Simulation summary

Calculations on Sc2CuRh3Si4 (C222) with DFT (r2SCAN) yield an average DOS within approximately ±0.4 eV of the Fermi level of 0.414 states/eV per atom, a maximum zone-centre phonon frequency ω_max of the modelled cell of 510.0 cm⁻¹ and an E_mix (ref. ScRh2Si2 and ScCu2Si2, both I4/mmm) of 19.69 meV atom⁻¹.

Calculations on Pd3InSn2 (Cmmm) with rMS-RPBEl yield an average DOS within approximately ±0.4 eV of the Fermi level of 0.334 states/eV per atom.

With r²SCAN+D3(BJ)-ATM, we obtain for ordered Ta5Mo0.5W0.5 (C2/m) (biaxial ε_∥ = -1.5%, (001) plane) an average DOS within approximately ±0.4 eV of the Fermi level of 1.055 states/eV per atom.

With DFT (PBEsol), we obtain for Ta5Si (P2/m) an average DOS within approximately ±0.4 eV of the Fermi level of 0.813 states/eV per atom.

Calculations on ordered Sn0.4Si0.2Ge0.4 (R3m) with rev-vdW-DF2 yield an average DOS within approximately ±0.4 eV of the Fermi level of 0.090 states/eV per atom and an E_mix (ref. Sn2Si3 and Sn2Ge3, both R3m) of 5.750 meV atom⁻¹.

With DFT (r2SCAN), we obtain for Cu2ZnSnSe3S (Cm) an average DOS within approximately ±0.4 eV of the Fermi level of 0.177 states/eV per atom, a maximum zone-centre phonon frequency ω_max of the modelled cell of 298.0 cm⁻¹ and an E_mix (ref. Cu2ZnSnS4 and Cu2ZnSnSe4, both P-42m) of 4.381 meV atom⁻¹.

Calculations on Ti2WC2Si (P6_3mc) with rSCAN yield an average DOS within approximately ±0.4 eV of the Fermi level of 0.330 states/eV per atom.

Calculations on Cd2Cu4S3Se3 (P3m1) with DFT (PBEsol) yield an average DOS within approximately ±0.4 eV of the Fermi level of 0.684 states/eV per atom, a G_Hill of 12.34 GPa, a polycrystalline Young's modulus (Hill) of 35.04 GPa, a single-crystal elastic constant C11 of 82.58 GPa, a single-crystal elastic constant C12 of 66.57 GPa and a single-crystal elastic constant C13 of 60.36 GPa.

Calculations on Y2ScRh3Ni3In3 (Imm2) with DFT (PBEsol) yield an average DOS within approximately ±0.4 eV of the Fermi level of 0.656 states/eV per atom, a G_Hill of 27.90 GPa, a polycrystalline Young's modulus (Hill) of 78.24 GPa, a maximum zone-centre phonon frequency ω_max of the modelled cell of 235.8 cm⁻¹, an E_mix (ref. ScRhNiIn and YRhNiIn, both F-43m) of 0.930 meV atom⁻¹ and a ν_H of 0.402.

Calculations on La6Sb3Se2S (C2/m) (+1.5% strain applied along the [010] axis) with DFT (r2SCAN) yield an average DOS within approximately ±0.4 eV of the Fermi level of 0.463 states/eV per atom, a strain energy of 3.146 meV atom⁻¹ and a uniaxial normal stress (compression negative) of 2.044 GPa.

With DFT-LDA, we obtain for Al2InP3 (P6_322) (biaxial ε_∥ = -3.6%, (10-10) plane) an average DOS within approximately ±0.4 eV of the Fermi level of 0.261 states/eV per atom, a strain energy of 22.76 meV atom⁻¹ and an average in-plane normal stress (+ tensile, − compressive) of -6.428 GPa.

With DFT (r2SCAN), we obtain for Sc8Si5C (I-4) an average DOS within approximately ±0.4 eV of the Fermi level of 0.416 states/eV per atom and a maximum zone-centre phonon frequency ω_max of the modelled cell of 417.1 cm⁻¹.